DFT results

Mg2 P2 Sn2 Te1 [R-3m] by r2SCAN+rVV10 => net moment 0.00 μB per atom
Cs2HgSnSe4 [P42/mcm] by r2SCAN+rVV10 => net moment 0.00 μB per atom
Cu3 O19 Ta7 [P63/m] by PBEsol => net moment 0.00 μB per atom
Ba5 Hf3 O12 [P2/m] by r2SCAN+rVV10 => net moment 0.00 μB per atom
As15 F80 P1 [P-6m2] by rev-vdW-DF2 => net moment 0.00 μB per atom
Cd1 Cs30 Ge32 [P2] by HSEsol => net moment 0.00 μB per atom
Ga1 La1 Ni1 [Pnma] by PBEsol => net moment 0.00 μB per atom
La2MoO6 [C2/c] by r2SCAN+U => net moment 0.00 μB per atom
B-Ta2O5 [C2/c] by r2SCAN+rVV10 => net moment 0.00 μB per atom
Cu2 S4 Si1 Sr1 [I-42m] by r2SCAN+rVV10 => net moment 0.00 μB per atom
Ag3 Na1 O12 Ta4 [R3c] by r2SCAN => net moment 0.00 μB per atom
Bi2 Co1 Fe4 [I4/mcm] by r2SCAN => net moment 1.88 μB per atom